Task: estimate the DFT-r2SCAN result for MnCo7 in Fm-3m.
Answer: cell volume per atom 11.2 Å^3/atom

Q: What does DFT-r2SCAN give for V14Al in P4_2/mnm?
A: The cell volume per atom is 13.7 Å^3/atom.